Calculated properties

- BN (boron nitride) [F-43m, cubic], substitutional magnesium on the boron site complexed with substitutional carbon on the nitrogen site (Mg_B–C_N), charge -1, spin 1/2, about C3v symmetry, nucleus: B with 4 N at 1.56 to 1.57 Å, 2.71 Å from the atom with the most spin, mean of 3 alike: r²SCAN on HSE06 geometries boron-11 quadrupole coupling constant (QCC) 0.08 MHz, Voronoi spin population of the atom -0.001 electrons